DFT results

ordered LaAlSe0.5S1.5 (space group Pm, no. 6) / mTASK / electron effective mass m* 0.54 m0
SrGeS2 (space group R-3m, no. 166) / vdW-DF2 / lowest q = 0 optical phonon frequency ν_opt (minus sign if imaginary) -61.62 1/cm
SnGe2 (space group P-3m1), +1% biaxial strain in the (0001) plane / HSE12 / volume per atom 27.1 Å^3/atom
Zr5In (space group P-62m) / PET-OMat-S (machine-learned potential) / volume per atom 23.0 Å^3/atom